DFT results

Crystal & Symmetry & Theory & Remark & Energy of mixing from Cd6S5Se and Cd6Te5Se in the P31m structure [meV/atom] \\
\hline
Cd6Te4SSe & Cm & r²SCAN50 & doubtful: it includes the strain energy of another functional's geometry & 6.982 \\